| compound | system | functional | closest I(ads)–Ni(surf) contact [angstrom] | closest Si(ads)–Ni(surf) contact [angstrom] | maximum I-Si bond length within the adsorbate [angstrom] | adsorbate Si–H bond length [angstrom] |
|---|---|---|---|---|---|---|
| SiHI2 at Ni-terminated Ni2Si(100) (δ phase, b < a < c axis convention) precovered by 5.7 I per nm² | 1.05 nm² cell | rev-vdW-DF2 | 2.57 | 2.27 | 2.68 | 1.49 |